Simulation summary

Within r2SCAN+U+rVV10, ScCrCl6 in C2 is found to have an electrons per atom (filled shells, Sc 3d) of 1.5, an electrons per atom (filled shells, Cr 3d) of 4.5, a band centre from the valence band top (filled shells, Cr 3d) of -2.02 eV, an electrons per atom (filled shells, Cl 3p) of 5.4 and a band centre from the valence band top (filled shells, Cl 3p) of -1.89 eV. Within r2SCAN meta-GGA, LiSrGe2 in Pnma is found to have a shear modulus of 31.7 GPa, a Young's modulus of 76.3 GPa, a Poisson ratio of 0.20, a density of 4.30 g/cm³, a hydrostatic bulk modulus of 42.2 GPa and a universal anisotropy index of 0.32. Within r2SCAN+rVV10, monoclinic ZnC2O4N4H6 in #7 is found to have an elastic constant (C44) of 15.3 GPa, an elastic constant (C55) of 21.6 GPa, an elastic constant (C66) of 19.4 GPa, an elastic constant (C15) of 13.7 GPa, an elastic constant (C25) of 7.1 GPa and an elastic constant (C35) of 14.2 GPa. Within r2SCAN meta-GGA, tetragonal Bi2 Ge2 Mn1 Pt7 in #139 is found to have a largest spin moment within a sphere of 4.05 μB. Within r2SCAN meta-GGA, tetragonal manganese aluminum silicide (Mn2AlSi) in #139 is found to have an interband ε2 (3 eV) of 16 and an interband ε2 (5 eV) of 7.7. Within r2SCAN+rVV10, triclinic C12H12ClNO3 in #2 is found to have an elastic constant (C24) of 1.6 GPa, an elastic constant (C25) of -1.4 GPa, an elastic constant (C26) of -0.9 GPa, an elastic constant (C34) of -14.0 GPa, an elastic constant (C35) of 8.6 GPa and an elastic constant (C36) of -3.5 GPa. tetragonal Nb-Mn-Au compound NbMnAu2 in #123 was studied in r2SCAN meta-GGA, where its mean Bader basin volume (Nb) equals 14.7 Å³, its mean Bader basin volume (Mn) equals 11.7 Å³ and its mean Bader basin volume (Au) equals 20.4 Å³. Na2TlAg3Cl6 in C2/m was studied in r2SCAN+rVV10, where its energy above hull equals 41 meV/atom, its cohesive energy equals 3.05 eV/atom, its density equals 4.76 g/cm³ and its formation energy with spin-orbit coupling equals -1.200 eV/atom. In2Bi in Fmmm was studied in r2SCAN+rVV10, where its mean Bader charge (In) equals 0.10 e and its mean Bader charge (Bi) equals -0.21 e. orthorhombic Mg-Hf-Zn-Ga compound MgHfZnGa in #47 was studied in r2SCAN meta-GGA, where its mean interband ε2 from 800 to 2500 nm equals 22. Sc4GeSeS2 in P2/m was studied in r2SCAN meta-GGA, where its field gradient Vzz (Ge) equals 0.82 ×10²¹ V/m², its field gradient's asymmetry (Ge) equals 0.33, its quadrupole coupling size (Ge) equals 3.90 MHz, its highest NQR line (Ge) equals 0.644 MHz, its field gradient Vzz (Se) equals 2.01 ×10²¹ V/m² and its field gradient's asymmetry (Se) equals 0.48. triclinic Hf7 O16 Si1 in #1 was studied in r2SCAN meta-GGA, where its distance to the next valence band equals 0.02 eV. Within HSE06 hybrid DFT, cubic potassium strontium silicide (K10SrSi12) in #217 is found to have a calculated band gap of 1.66 eV. triclinic C18H12FNO3 in #2 was studied in r2SCAN+rVV10, where its mean Bader basin volume (C) equals 9.3 Å³, its mean Bader basin volume (H) equals 5.9 Å³, its mean Bader basin volume (O) equals 16.4 Å³, its mean Bader basin volume (N) equals 11.3 Å³ and its mean Bader basin volume (F) equals 15.6 Å³. Ba2Zn4GaSi3 in P-4m2 was studied in r2SCAN meta-GGA, where its shear modulus equals 35.3 GPa, its Young's modulus equals 89.2 GPa, its Poisson ratio equals 0.26, its density equals 5.51 g/cm³, its hydrostatic bulk modulus equals 63.2 GPa and its universal anisotropy index equals 0.15. monoclinic Cu1 Mn5 O16 P4 in #4 was studied in r2SCAN+U, where its elastic constant (C44) equals 46.7 GPa, its elastic constant (C55) equals 45.5 GPa, its elastic constant (C66) equals 31.5 GPa, its elastic constant (C15) equals -4.7 GPa, its elastic constant (C25) equals 2.7 GPa and its elastic constant (C35) equals -3.5 GPa. orthorhombic manganese ruthenium arsenide (MnRuAs) in #62 was studied in r2SCAN meta-GGA, where its field gradient Vzz (Mn) equals -1.51 ×10²¹ V/m², its field gradient's asymmetry (Mn) equals 0.52, its quadrupole coupling size (Mn) equals 12.1 MHz, its highest NQR line (Mn) equals 3.46 MHz, its field gradient Vzz (Ru) equals -3.06 ×10²¹ V/m² and its field gradient's asymmetry (Ru) equals 0.59. reidite (ZrSiO4) was studied in r2SCAN meta-GGA, where its mean Bader charge (Zr) equals 2.76 e, its mean Bader charge (Si) equals 3.32 e and its mean Bader charge (O) equals -1.52 e. Within HSE06 hybrid DFT, C28H22N2Nd2O18 in P-1 (remark: 4f levels left out) is found to have a calculated least direct gap of 4.13 eV. Within r2SCAN+rVV10, monoclinic tantalum ruthenium telluride (TaRu2Te6) in #12 is found to have a magnetic moment of 0.04 μB per atom. Within r2SCAN meta-GGA, VCrIrPt in Pmmm is found to have a states at the Fermi level per eV per atom of its element (V 3d) of 1.08, a states at the Fermi level per eV per atom of its element (Cr 3d) of 0.82, a states at the Fermi level per eV per atom of its element (Ir 5d) of 0.51 and a states at the Fermi level per eV per atom of its element (Pt 5d) of 0.22. trigonal Y-Cu-Al compound Y2Cu6Al in #164 was studied in r2SCAN meta-GGA, where its permittivity at 633 nm (ε1) equals -14 and its permittivity at 633 nm (ε2) equals 13. cubic copper silver antimonide (Cu4AgSb) in #216 was studied in r2SCAN meta-GGA, where its plasma frequency equals 4.40 eV, its rms Fermi velocity equals 8.89 ×10⁵ m/s and its resistivity times mean free path equals 23.1 ×10⁻¹⁶ Ω m². trigonal copper palladium telluride (Cu2PdTe6) in #162 was studied in r2SCAN+rVV10, where its unscreened plasma energy of free electrons equals 5.74 eV, its least unscreened plasma energy over polarisations equals 5.53 eV, its lowest plasmon equals 17.67 eV, its plasmonic quality −ε1/ε2 at 633 nm equals 1.7, its sunlight absorbed by an opaque piece equals 19 % and its daylight through a 10 nm film equals 25 %. monoclinic As1 Cu1 O2 in #5 was studied in r2SCAN meta-GGA, where its distance to the next valence band equals 0.31 eV. monoclinic V-Ag-Ga compound VAgGa in #11 was studied in r2SCAN meta-GGA, where its states at the Fermi level per eV per atom of its element (V 3d) equals 0.50, its states at the Fermi level per eV per atom of its element (Ag 4d) equals 0.043, its states at the Fermi level per eV per atom of its element (Ga 4s) equals 0.040 and its states at the Fermi level per eV per atom of its element (Ga 4p) equals 0.23. hexagonal calcium palladium oxide (CaPdO3) in #182 was studied in HSE06 hybrid DFT, where its calculated band gap equals 3.43 eV. monoclinic Ca-Au-Sn compound CaAu3Sn2 in #12 was studied in r2SCAN meta-GGA (remark: metallic, and in good metals electrons carry most of the heat), where its bulk over shear modulus equals 4.77, its longitudinal sound speed equals 3.04 km/s, its transverse sound speed equals 1.23 km/s, its mean sound speed equals 1.39 km/s, its Debye temperature equals 148 K and its minimum lattice thermal conductivity equals 0.39 W/(m K). tetragonal Ca-Zn-In compound Ca6ZnIn in #139 was studied in r2SCAN meta-GGA, where its formation energy equals -0.21 eV per atom. monoclinic lithium chromium sulfide (LiCr5S8) in #8 was studied in HSE06 hybrid DFT, where its calculated band gap equals 2.08 eV. Within r2SCAN+rVV10 shifted to the HSE06 gap, orthorhombic ordered CsI0.2Br0.8 in #71 is found to have an onset of direct absorption at 1 per μm of 5.25 eV, a calculated onset above band gap of 0.25 eV, an onset of direct absorption at 10 per μm of 5.81 eV, a direct absorption at 589 nm of 0.00 per μm and an efficiency of an ideal solar cell 0.5 μm thick by direct absorption of 0.0 %. Within r2SCAN meta-GGA, monoclinic Pd-Cu-Bi compound Pd8CuBi2 in #12 is found to have an electrons per atom (filled shells, Bi 6p) of 3.1 and a band centre from the Fermi level (filled shells, Bi 6p) of -4.49 eV.